HSE06 run on BaAg2GeS3Se (space group P21) finished: ρ = 5.017 g/cm3, mean nearest-neighbour distance = 2.432 angstrom, unit-cell edge length a = 7.132 angstrom, cell parameter along the b axis = 6.809 angstrom, c = 8.192 angstrom, β angle of the conventional unit cell = 90.60 deg
rVV10 run on monoclinic C10H4P2S2 (space group P21/c) finished: ΔHf = 0.2 eV per atom
PBEsol run on CaPdO3 (space group P63/mmc) finished: me* = 0.88 mₑ
LAK run on trigonal MgAl2PbO6 (space group P-3m1) finished: spectral reflectance at 589 nm = 7.291 %, n(589 nm) = 1.717, extinction coefficient κ (λ = 589 nm) = 0.163, n(193 nm) = 1.935, extinction coefficient κ (λ = 193 nm) = 0.504
BLYP run on cubic CoN (space group F-43m), +2% isotropic strain within the (110) plane finished: volume per atom = 10 Å^3/atom
MACE-MPA-0 (machine-learned potential) run on rhombohedral Ca2HfBiO6 (space group R3) finished: bulk modulus K = 123 GPa
PET-OMat-S (machine-learned potential) run on monoclinic WV3O8 (space group P2/m), +2.4% shear, axes [010] and [001] (remark: doubtful: it relaxed to a cell whose proportions differ from the given one's by over 8%) finished: energy relative to the unstrained structure = 1.973 meV per atom, shear stress = 2.443 GPa
PBEsol run on Sn4SiGe3 (space group R3m), +0.75% uniaxial strain along [0001] finished: volume per atom = 28 Å^3/atom
r2SCAN run on tetragonal IrAlO4 (space group P-421m) finished: volume per atom = 10 Å^3/atom
PET-OMat-S (machine-learned potential) run on monoclinic BiSbSTe2 (space group Cm) (remark: doubtful: it relaxed to a cell whose proportions differ from the given one's by over 8%) finished: lowest zone-center optical phonon frequency (negative if imaginary) = -29.23 cm-1
PBE run on TbCrPb (space group Pnma) finished: volume per atom = 25 Å^3/atom
rVV10 run on triclinic C7H10Se5 (space group P1) finished: ΔHf = 0.1 eV per atom
MACE-MPA-0 (machine-learned potential) run on rhombohedral BaBi2In2O7 (space group R32) finished: lowest zone-center optical phonon frequency (negative if imaginary) = -112.5 cm-1
r2SCAN run on tetragonal YFe2Ge2 (space group I4/mmm), constrained to the YPt2Ge2 lattice finished: total magnetic moment per atom = 1.1 μB per atom
r2SCAN run on trigonal Cr2MoVN4 (space group P3m1), P3m1 ordering, 4% unlike pairs finished: ΔHf = -0.7 eV per atom
mBEEF run on rutile VO2, +1.5% shear, axes [110] and [001] finished: total magnetic moment per atom = 0.3 μB per atom
HSE06 run on Rh6CoNiAl8 (space group I4/mmm) finished: theoretical energy band gap = 0.0 eV
rVV10 run on hexagonal FeCo4Ni (space group P6/mmm) finished: elastic tensor component C13 = 102.5 GPa, elastic tensor component C33 = 379.5 GPa, elastic tensor component C44 = 39.68 GPa, largest local spin magnetic moment μ_spin = 2.608 μ_B, MAE (positive for easy axis) = -0.062 meV per atom, magnetocrystalline anisotropy energy density (positive for an easy axis) = -0.878 MJ/m³
PET-OMat-S (machine-learned potential) run on Ni5MgAs (space group P4/mmm) (remark: without LO-TO splitting) finished: ω_max(Γ) = 322 cm-1
PBEsol run on orthorhombic LiGaSnSe4 (space group Aem2) finished: ΔHf = -0.6 eV per atom
r2SCAN run on Cd3HgS2Se2 (space group R3m) finished: me* = 0.08 mₑ
r2SCAN run on monoclinic Zr3PdSi3 (space group C2/m) finished: N(E) within ~0.4 eV of EF = 0.423 states/eV per atom
PET-MAD-S 1.6 (machine-learned potential) run on Tl2ZnF4 (space group I4/mmm), +1% biaxial strain in the (001) plane finished: energy relative to the unstrained structure = 0.796 meV per atom, avg. in-plane stress (+ = tension) = 0.748 GPa
PBEsol run on orthorhombic TiW2TaSi4 (space group Pmm2) (remark: doubtful) finished: N(E) within ~0.2 eV of EF = 0.424 states/eV per atom